When Cs2Ba4CuZn4Ge4Si25 (space group #1) is calculated with r2SCAN, the mean energy of a set of vacancies is 2.02 eV.
We ran r2SCAN+rVV10 on Zn4Se3F2 (space group #141) and found that its density is 5.11 g/cm³, its energy above competing phases is 35 meV/atom and its cohesive energy is 3.24 eV/atom.